Calculated properties

monoclinic HfO2 (P2_1/c), Si–W complex (Si_Hf–W_Hf), net magnetization 2 μB (q = -2), 1 μB (q = -3), metastable geometry for q = -2; HISS (remark: the pair isn't bound at some charges; the host also self-traps holes; such values missed their lab check); photon energy of vertical emission on hole capture at charge -3, if radiative 5.26 eV